[MACE-MPA-0+D3(BJ) (machine-learned potential)] Zn2InAl2GaO8 in Cm: bulk modulus B = 179 GPa
[MACE-MPA-0 (machine-learned potential)] Al4P3As in R3m: bulk modulus B = 94 GPa
[MACE-MPA-0 (machine-learned potential)] ScBiAl2O6 in R3: bulk modulus B = 148 GPa
[PBE] Cd2MgZnTe4 in I-4: bulk modulus B = 37 GPa
[MACE-MPA-0+D3(BJ) (machine-learned potential)] GeCr2SiTe6 in R3: bulk modulus B = 29 GPa
[PET-MAD-S 1.6 (machine-learned potential)] PdPt3Ge2Si2 in Pm: bulk modulus B = 149 GPa
[MACE-MPA-0 (machine-learned potential)] Co6NiPtSi8 in R3: bulk modulus B = 229 GPa
[LDA] CsRbSnI6 in F-43m: bulk modulus B = 17 GPa
[PET-OMat-S (machine-learned potential)] Zn2AlCr3S8 in R-3m: bulk modulus B = 86 GPa
[PBE] InW3 in Fm-3m: bulk modulus B = 232 GPa
[PET-MAD-S 1.6+D3(BJ) (machine-learned potential)] In2Ga3AlAs3P3 in P1: bulk modulus B = 69 GPa
[PET-OMat-S (machine-learned potential)] Ni4GeSi3 in R3: bulk modulus B = 163 GPa
[r²SCAN] Li2NbBiO6 in R-3: bulk modulus B = 136 GPa
[PBEsol] Ga2Al4AsP2Sb3 in Pm: bulk modulus B = 64 GPa
[PBE] CsPbI2Cl in P4/mmm: bulk modulus B = 17 GPa
[MACE-MPA-0 (machine-learned potential)] Zr4O4Te3S in R3: bulk modulus B = 120 GPa